Simulation summary

Q: What does GGA-PBEsol give for N substituting for C (NC) in C1 Ge1 Si2 (P6₃mc) (1 out of 8)?
A: The DOS near EF (about ±0.4 eV) is 0.223 states/eV per atom.

Task: estimate the GGA-PBEsol result for neutral Ge on the Si site (GeSi) (site 3 of 3) in C3 Ge2 Si5 (Cm) (periodic cell with 30 atoms).
Answer: DOS near EF (about ±0.4 eV) 0.157 states/eV per atom

Q: What does LDA give for a neutral N interstitial in CuGeAs (F-43m) (24-atom cell)?
A: The DOS near EF (about ±0.4 eV) is 0.327 states/eV per atom.

Q: What does GGA-PBEsol give for Fe substituting for Co (FeCo) in intermetallic AlCo (P6̄m2) (1 out of 18)?
A: The DOS near EF (about ±0.4 eV) is 0.765 states/eV per atom, the degree of spin polarisation around EF is -16.19 % and the max. atomic spin moment ms is 1.122 μ_B.

Task: estimate the GGA-PBEsol result for intermetallic LiCo₂ (P6₃/mmc).
Answer: DOS near EF (about ±0.4 eV) 1.001 states/eV per atom, degree of spin polarisation around EF -54.89 % and max. atomic spin moment ms 1.633 μ_B

Q: What does GGA-PBEsol give for a neutral vacancy on the Sr sublattice (VSr) in cubic Laves phase SrRh₂ (periodic cell with 24 atoms)?
A: The DOS near EF (about ±0.4 eV) is 1.343 states/eV per atom.

Q: What does GGA-PBEsol give for Hf substituting for Zr (HfZr) in BaZrAg₂Sb₄ (barium zirconium silver antimonide) (P4mm) (1 out of 4) (remark: doubtful)?
A: The DOS near EF (about ±0.4 eV) is 0.361 states/eV per atom.

Q: What does LDA give for Sr2RuPbO6 (C2/m)?
A: The DOS near EF (about ±0.4 eV) is 0.408 states/eV per atom, the degree of spin polarisation around EF is -11.95 % and the max. atomic spin moment ms is 0.888 μ_B.

Q: What does r²SCAN give for Cd substituting for In (CdIn) (11-fold site) in intermetallic Ag₃In₄ (Amm2) (x_Cd = 6.25%)?
A: The DOS near EF (about ±0.4 eV) is 0.319 states/eV per atom.

Task: estimate the GGA-PBE result for intermetallic BeGa₂Ti₃ (P3̄m1).
Answer: DOS near EF (about ±0.4 eV) 0.941 states/eV per atom

Task: estimate the GGA-PBE result for Br1 Cl5 K2 W1 (I4mm) (remark: doubtful).
Answer: DOS near EF (about ±0.4 eV) 0.771 states/eV per atom

Q: What does PBE+D3(BJ) give for a neutral vacancy on the Si sublattice (VSi) (site 3 of 3) in C3 Ge2 Si3 Sn2 (P3m1) (periodic cell with 30 atoms) (remark: doubtful)?
A: The DOS near EF (about ±0.4 eV) is 0.133 states/eV per atom.

Task: estimate the LDA result for C substituting for B (CB) in AlB2-type NbB₂ (+1.2% equibiaxial strain parallel to (0001), C doping level 6.25%).
Answer: DOS near EF (about ±0.4 eV) 0.341 states/eV per atom

Q: What does r²SCAN give for C2 Ni6 S1 Sc1 Te1 (Pm)?
A: The DOS near EF (about ±0.4 eV) is 0.508 states/eV per atom.

Task: estimate the optB86b-vdW result for neutral interstitial Ti (Tiᵢ) in TiNbAlC (titanium niobium aluminum carbide) (P3̄m1) (periodic cell with 32 atoms).
Answer: DOS near EF (about ±0.4 eV) 0.463 states/eV per atom

Task: estimate the GFN1-xTB (tight binding) result for Mo3 Nb1 S5 Se3 (P3m1).
Answer: DOS near EF (about ±0.4 eV) 0.319 states/eV per atom